First-principles data

| Compound | Case | Functional | Remark | Isotropic ¹⁷⁷Hf hyperfine coupling a [MHz] | Axial ¹⁷⁷Hf hyperfine coupling b (A∥ = a + 2b) [MHz] |
|---|---|---|---|---|---|
| baddeleyite-type HfO2 | N-for-O substitution adjacent to an interstitial Cu atom, charge -1, spin 1/2, on the O site with 4 Hf at a mean 2.20 Å, about C1 symmetry, nucleus: Hf with 7 O at 2.03 to 2.29 Å, 4.3 Å from the atom with the most spin | HSE06 | hardly checked against measurements for such a metal; this charge is never the stable one; the orbital term is left out, and may be large; the isotropic part lacks core polarization | 39.0 | 1.22 |